Computed values

Calculations on NbS6Se2Sn2V (space group Cm, no. 8) with HSE06 yield a calculated band gap of 0.57 eV. With LDA, we obtain for the (10-10) surface of Y3CoAl3Sn2 (space group P-62m) (12.4 Å film) (remark: doubtful: it includes the strain energy of another functional's geometry) a γ_surf of 1.27 J m⁻². With r2SCAN, we obtain for Co2NiPd2 (11-20) (space group R3m, no. 160) (film thickness 3.9 Å) (remark: doubtful: it includes the strain energy of another functional's geometry) a γ_surf of 1.89 J m⁻². Calculations on In2N2Sr (11-20) (space group P6_3/mmc, no. 194) (film thickness 3.5 Å) with PBEsol yield an EA of 2.36 eV. With r2SCAN, we obtain for PdZn5 (110) (space group Amm2, no. 38) (film thickness 3.5 Å) a γ_surf of 1.03 J m⁻². With PBEsol, we obtain for Au incorporated on the Cu sublattice (Au(Cu)) (site 4 of 4) in CoCu (space group R3m, no. 160) (6.25% Au-doped) a D(E) averaged from about 0.4 eV below to about 0.4 eV above EF of 0.858 states/eV per atom, a spin polarization near the Fermi level of -57.50 %, a net spin magnetic moment per cell of 25.42 Bohr magnetons and a highest spin moment of any atom of 1.666 Bohr magnetons. Calculations on B incorporated on the C sublattice (B(C)) in C2MgZr3 (space group P6_3/mmc, no. 194) (on 1 of 12 sublattice sites) with LDA (remark: doubtful: it includes the strain energy of another functional's geometry) yield a substitution energy of 1.12 eV. Calculations on CuNbPtRh (100) (space group I-4m2, no. 119) (film thickness 3.9 Å) with r²SCAN+D3(BJ)+SOC yield a work function φ of 5.00 eV.